First-principles data

Crystal  Symmetry  Case  Theory  Volume [Å³ per atom]
CuTaTi  P4/nmm, No. 129  under 9 GPa pressure  HISS  14.8